Calculated properties

[GGA-PBEsol] orthorhombic PbMgSn₃Se₂Te₃ (Amm2), under biaxial strain of +1% in the (001) plane, other dimensions fixed: mean in-plane stress, positive in tension = 1.307 GPa
[GGA-PBEsol] rhombohedral Au₅Sn (R32), biaxially strained by -1.5% in the (0001) plane: mean in-plane stress, positive in tension = -3.445 GPa
[EAM (force field)] Pt5PdCo6 (Immm), +2.4% biaxial strain in the (001) plane, other dimensions held: mean in-plane stress, positive in tension = 10.89 GPa
[GGA-PBEsol] rhombohedral Sc₂FeCo₃ (R3̄m), under biaxial strain of +1.6% in the (0001) plane, other dimensions fixed (remark: doubtful): mean in-plane stress, positive in tension = 4.141 GPa
[r²SCAN] OsRuRh8 (P2/m), -3% biaxial strain in the (100) plane: mean in-plane stress, positive in tension = -22.84 GPa
[MACE-MPA-0 (machine-learned potential)] orthorhombic CrRhNi₂ (F222), under biaxial strain of +2.4% in the (001) plane, other dimensions fixed: mean in-plane stress, positive in tension = 9.368 GPa
[GGA-PBEsol] tetragonal FePt₂Zn (P4/mmm), biaxially strained by +1.2% in the (001) plane: mean in-plane stress, positive in tension = 3.027 GPa
[GGA-PBEsol] triclinic SiGe₃N₄O₂ (P1), biaxially strained by +1.5% in the (001) plane: mean in-plane stress, positive in tension = 3.312 GPa
[GGA-PBEsol] hexagonal PuNi₅ (P6/mmm), biaxially strained by +1% in the (0001) plane: mean in-plane stress, positive in tension = 3.102 GPa
[r²SCAN] trigonal LiYbAg₂Sb₂ (P3̄m1), biaxially strained by -1.5% in the (0001) plane: mean in-plane stress, positive in tension = -1.764 GPa
[EAM (force field)] orthorhombic TaPt₆Pb (Amm2), biaxially strained by -1% in the (100) plane (remark: doubtful: it relaxed to a cell whose proportions differ from the given one's by over 8%): mean in-plane stress, positive in tension = -0.506 GPa
[r²SCAN+D3(BJ)] hexagonal TlGaSeTe (P6̄m2), biaxially strained by -4.5% in the (0001) plane: mean in-plane stress, positive in tension = -0.553 GPa
[r²SCAN] TiMnFePt (F-43m), +0.75% biaxial strain in the (001) plane (remark: doubtful): mean in-plane stress, positive in tension = 1.138 GPa
[r²SCAN+rVV10] tetragonal NbCoSe₂ (P4̄m2), biaxially strained by +2.4% in the (001) plane: mean in-plane stress, positive in tension = 3.123 GPa
[GGA-PBEsol] monoclinic BaCa₅O₆ (C2/m), under biaxial strain of +3% in the (001) plane, other dimensions fixed: mean in-plane stress, positive in tension = 6.586 GPa
[GGA-PBEsol] monoclinic Ge₆SnSi₃C₆ (Pm), under biaxial strain of +2% in the (001) plane, other dimensions fixed: mean in-plane stress, positive in tension = 6.807 GPa
[r²SCAN] La4Pt2Pd2As3P (C2), +2% biaxial strain in the (001) plane, other dimensions held: mean in-plane stress, positive in tension = 5.248 GPa
[GGA-PBEsol] double perovskite MgLa₂GeO₆, under biaxial strain of -3% in the (0001) plane, other dimensions fixed: mean in-plane stress, positive in tension = -13.82 GPa
[LDA] monoclinic In₃AlN₃As (Pm), biaxially strained by -2.4% in the (100) plane (remark: doubtful: the k-mesh, or the interpolation on it, may be too coarse): mean in-plane stress, positive in tension = -5.978 GPa
[LDA] tetragonal IrMn (P4/mmm), biaxially strained by +0.5% in the (001) plane: mean in-plane stress, positive in tension = 2.638 GPa
[r²SCAN] MnCo2Ge (Fm-3m), +1.5% biaxial strain in the (001) plane: mean in-plane stress, positive in tension = 4.151 GPa
[MS2] HgAsSb (P3m1), +2% biaxial strain in the (0001) plane: mean in-plane stress, positive in tension = -0.018 GPa
[HSEsol] hexagonal Y₃Pd₂In₃ (P6̄2m), biaxially strained by -2.4% in the (0001) plane: mean in-plane stress, positive in tension = -3.769 GPa
[HSE] monoclinic In₃AlGaPAs₄ (C2), biaxially strained by -3% in the (100) plane (remark: doubtful: the result may have an error that comes from the set-up or the analysis): mean in-plane stress, positive in tension = -3.085 GPa